Calculated properties

r²SCAN predicts that a (0001)-oriented film of Co (around 14 Å in thickness) has a total magnetic moment per atom of 1.8 μB per atom.
revPBE predicts that CoMnSi (space group Pnma) has a total magnetic moment per atom of 1.0 μB per atom.
DFT-LDA gives a sheet of MnPS3 (space group C2/m) (1 layer) (remark: not the ground state) a total magnetic moment per atom of 1.0 μB per atom.
r²SCAN gives NaNdS2 (space group R-3m) a total magnetic moment per atom of 0.8 μB per atom.
DFT-LDA gives a two-dimensional structure of Cl4FeNi (space group C2/m) (2 ML) a total magnetic moment per atom of 1.0 μB per atom.
rev-vdW-DF2 predicts that a two-dimensional structure of ClCrO (space group Pmmn) (1L) has a total magnetic moment per atom of 1.0 μB per atom.
GGA-PBE predicts that Ag2Co3CuSn2 (space group Pmm2) has a total magnetic moment per atom of 0.4 μB per atom.
GGA-PBE gives a (11-20)-oriented BrCrLiP surface (space group P3m1) (7.0 Å thin film) a total magnetic moment per atom of 0.8 μB per atom.